Be<sub>4</sub>SeS<sub>3</sub> (#215) by HSE06@PBE → computed band gap 3.59 eV